Simulation summary

Within DFT (PBEsol), Ba₂SeH₂ (space group No. 139) (+1.6% uniaxial deformation along [100], cell otherwise fixed) (remark: doubtful: two programs disagree under PBEsol) is found to have a hole mass (harmonic mean over directions) of 2.261 m_e.
Zn₄MgO₅ (space group No. 71) ((001)-plane biaxial strain: +1%) was studied in DFT (r2SCAN), where its electron effective mass equals 0.24 electron masses.
Within SevenNet-l3i5 (machine-learned potential), Au₄Hf (space group No. 139) (remark: without LO-TO splitting) is found to have a highest zone-center phonon of 120 cm⁻¹.
HgPb₄Te₅ (space group No. 139) ((001)-plane biaxial strain: +2%) was studied in r2SCAN+rVV10, where its computed band gap equals 0.00 eV.
Cu4P3S4 (space group P-1) was studied in DFT (PBEsol), where its electron effective mass equals 0.63 electron masses.
CrLiTe₂ (space group No. 166) was studied in PET-OMat-S (machine-learned potential), where its formation energy equals -0.39 eV per atom.
WTa₃Se₈ (space group No. 166) was studied in hybrid DFT (HSE06) (remark: doubtful: it includes the strain energy of another functional's geometry), where its formation energy equals -0.73 eV per atom.
Within DFT (PBEsol), AlAgMgSe₃ (space group No. 9) (remark: doubtful: it relaxed to a cell whose proportions differ from the given one's by over 8%) is found to have a volume of 24.8 Å³ per atom.
HfZnO₃ (space group No. 148) was studied in DFT (PBEsol) (remark: without LO-TO splitting), where its highest zone-center phonon equals 661 cm⁻¹.
Within revTPSS, langasite-type Ca₃Al₃Si₂NbO₁₄ (remark: doubtful) is found to have a hole mass (harmonic mean over directions) of 2.962 m_e.
BiNiBa₄O₈ (space group No. 65) was studied in DFT (r2SCAN), where its density equals 6.997 g/cm³, its mean distance to the nearest neighbour equals 2.205 Å, its lattice constant a equals 5.818 Å, its lattice constant b equals 13.29 Å, its lattice constant c equals 5.801 Å and its mean distance from the Bi site to its 6 nearest neighbours equals 2.144 Å.
Within DFT (r2SCAN), IrCuZnGa (space group I-4m2) (+2.4% biaxial strain in the (001) plane) is found to have a density of states within about 0.2 eV of the Fermi level of 0.331 states/eV per atom, a mean Fermi velocity of 7.435 10⁵ m/s, an energy relative to the unstrained cell of 5.790 meV/atom and a mean in-plane stress, positive in tension of 2.129 GPa.
arsenic trifluoride (space group No. 40) was studied in r2SCAN+D3(BJ), where its median energy of the optical transitions equals 9.924 eV.
Within HLE17, indium(I) selenide (space group No. 58) (under 4 GPa) is found to have a computed band gap of 0.00 eV.
Within SevenNet-l3i5+D3(BJ) (machine-learned potential), Bi₂Cd₃S₂Cl₈ (space group No. 12) is found to have a lowest optical phonon at the zone centre (negative if imaginary) of 15.05 cm⁻¹.
W₅Ti₂ (space group No. 12) was studied in MACE-MPA-0 (machine-learned potential), where its formation energy equals -0.07 eV per atom.
Nb4SiC5 (space group R3m) was studied in SevenNet-0 (machine-learned potential) (remark: doubtful: it includes the strain energy of another functional's geometry), where its formation energy equals 0.34 eV per atom.
ferberite (FeWO4) (space group P2/c) was studied in DFT (r2SCAN), where its refractive index at 193 nm equals 1.785. As measured, it has a refractive index of 2.305 (ferberite, single listed value for biaxial crystal).
BaCu2TiS4 (space group I222) was studied in N12, where its formation energy equals -1.02 eV per atom.
Within DFT (PBEsol), wurtzite-derived β-copper gallium oxide (uniaxial strain ε = -1.6% along [001]) is found to have an onset of strong absorption (10 per μm) of 1.931 eV, a reflectance at 589 nm of 19.73 %, a refractive index at 589 nm of 2.431, an extinction coefficient at 589 nm of 0.585, a refractive index at 193 nm of 1.859 and an extinction coefficient at 193 nm of 0.806.
Tl₄Sb₃PS₄ (space group No. 8) was studied in DFT (PBEsol), where its mean distance from the Tl site to its 4 nearest neighbours equals 2.991 Å.
Within hybrid DFT (HSE06), PdSrSb (space group No. 194) is found to have a volume of 27.5 Å³ per atom.
β-MgMoO4 (space group C2/m) (+4.5% uniaxial strain along [100]) was studied in hybrid DFT (HSE06), where its longest distance from Mo to its first shell of neighbours equals 1.847 Å and its mean transverse strain equals -1.298 %.
Within hybrid DFT (HSE06), GaInY₄N₂ (space group No. 187) is found to have a bulk modulus of 94 GPa.
Within DFT (PBEsol), MnV₃Zn₂O₈ (space group No. 166) ((0001)-plane biaxial strain: +0.75%) is found to have a density of states within about 0.4 eV of the Fermi level of 0.615 states/eV per atom, a spin polarisation near the Fermi level of 70.46 %, a largest spin moment on one atom of 3.800 μB, an energy relative to the unstrained cell of 0.958 meV/atom and a mean in-plane stress, positive in tension of 1.926 GPa.
In₆BaSi₂ (space group No. 123) was studied in DFT (r2SCAN), where its density of states within about 0.2 eV of the Fermi level equals 0.461 states/eV per atom.
Within MACE-MPA-0 (machine-learned potential), Al₂PtNiCo₃Ti₃ (space group No. 8) (uniaxial strain ε = -1.2% along [010]) is found to have a volume of 13.2 Å³ per atom.
Within SCAN+rVV10, CaRbCsH₄ (space group No. 63) is found to have a formation energy of -0.46 eV per atom.
Within DFT (r2SCAN), Sn3In2Se3Te3 (space group C2/m) is found to have a volume of 29.3 Å³ per atom.
Within DFT (r2SCAN), Ni₂YP₂ (space group No. 70) (cell parameters taken from YNi₂B₂) is found to have a computed band gap of 0.00 eV.
Sn₆AuPd₃ (space group No. 166) was studied in r2SCAN+rVV10, where its formation energy equals -0.36 eV per atom.
AgNi₄Pd (space group No. 216) was studied in EAM (force field) (remark: without LO-TO splitting), where its highest zone-center phonon equals 397 cm⁻¹.